First-principles data

rhombohedral CaHgO$_{2}$ (R$\bar{3}$m, No. 166), temperature: 300, bands: hse06, carriers: holes, doping: 19
functional: r2SCAN's bands fitted to HSE06's (with spin-orbit coupling)
E$_{g}$ used (HSE06+SOC): 3.79 eV